Calculated properties

* pseudobrookite Fe₂TiO₅: DFT (PBE) (remark: not the ground state) spin polarization around the Fermi energy -10.44 %, maximum local spin moment 3.727 μ_B
* Ti₃ZrCrN₅ (Cm): WC spin polarization around the Fermi energy 4.90 %, maximum local spin moment 1.822 μ_B
* bcc Fe (001) surface, 7.2-Å-thick slab: DFT (PBEsol) spin polarization around the Fermi energy -38.15 %, maximum local spin moment 2.910 μ_B
* KCoMnAs2 (I-4m2), (100) surface, 5.7 Å film: DFT (PBEsol) (remark: doubtful) spin polarization around the Fermi energy 0.49 %